Computed values

BaSr3Sn4O12 (P4/mmm) by rigid-ion Morse (force field) → cell volume per atom 14 A^3/atom
GaAl3Sb4 (Amm2) by DFT-PBEsol (remark: without LO-TO splitting) → highest optical phonon frequency at Γ 331 cm^-1
CaZrTiPt2 (I-4m2) by PET-OMAD-S (machine-learned potential) → incompressibility 114 GPa
PdTl2F6 (Fm-3m), -2.25% [110] uniaxial strain, lateral dimensions fixed by HSE03 → theoretical lowest direct band-gap energy E_dir 2.592 eV
ZrSc7Sb4 (I-42m) by BLYP (remark: doubtful: it includes the strain energy of another functional's geometry) → formation energy referenced to the P4/nmm phases of Sc2Sb and Zr2Sb -12.29 meV per atom
HgSnBiAs (I2_12_12_1) by r²SCAN+SOC → ΔEf 0.0 eV/atom
LaZnPO (R-3m) by DFT-PBEsol (remark: doubtful) → relative permittivity εr (electronic contribution, averaged over directions) 8.932, n∞ (orientational average) 2.989
SnSi7 (R3), (0001)-plane biaxial strain: +1.5% by MACE-MPA-0 (machine-learned potential) → cell volume per atom 20 A^3/atom
Sn6AsP5 (Cm) by r²SCAN+rVV10 → harmonic average of the effective mass of holes over crystal directions 0.224 m_e, maximum zone-centre vibrational frequency of the computational cell 317.4 cm^-1, formation energy referenced to the C2/m phases of SnP and SnAs 1.62 meV per atom
PbB2HfO6 (R-3) by DFT-r2SCAN → theoretical E_gap 4.7 eV
LiCu3 (Pmm2) by AM05 → ΔEf 0.0 eV/atom
Ti4Ni3 (P6/mmm) by PET-OMat-S (machine-learned potential) (remark: without LO-TO splitting) → highest optical phonon frequency at Γ 354 cm^-1
MnAu4 (C2/m) by BEEF-vdW (remark: not the ground state) → DOS within ~0.4 eV of EF 0.380 states/eV per atom, maximum site-projected spin moment 4.135 μ_B; vs lab value: MnAu4 (I4/m): ordered moment = 4.15 μB (for Mn, ordered alloy)
MgPb3S4 (P3m1) by DFT-HSE06 (remark: without LO-TO splitting) → highest optical phonon frequency at Γ 337 cm^-1
Al3BN4 (P-43m), at 3 gigapascals by r²SCAN+D4 → cell volume per atom 9 A^3/atom
InAl3P4 (P-4m2), at 0.5 gigapascals by DFT-HSE06 → theoretical lowest direct band-gap energy E_dir 2.276 eV
Ti4C2SnP (P-6m2) by PET-OMAD-S (machine-learned potential) → ΔEf -1.0 eV/atom
TaPt2 (Immm), at 6 gigapascals by HSEsol → softest optical mode frequency at q = 0 (negative if unstable) 119.0 cm^-1
niobium indium carbide (R-3m) by TM → ΔEf -0.5 eV/atom
GaAlN2 (Pmc2_1) by DFT-HSE06 → cell volume per atom 11 A^3/atom
Hf3MoRu2 (P4/mmm) by LAK (remark: doubtful: it includes the strain energy of another functional's geometry) → ΔEf -0.6 eV/atom
BaPt3Cu2 (P6/mmm) by DFT-r2SCAN (remark: without LO-TO splitting) → highest optical phonon frequency at Γ 242 cm^-1
B2 nickel monoaluminide (Pm-3m), ε_[110] = -2%, uniaxial by mBEEF → theoretical E_gap 0.0 eV; vs lab value: unstrained NiAl (CsCl structure, Pm-3m): band gap = 0 eV (metallic, no gap)
NaAgLiSb (P6_3mc), (0001)-plane biaxial strain: -1% by DFT-r2SCAN → out-of-plane strain ε⊥ for the (0001) orientation 0.316 %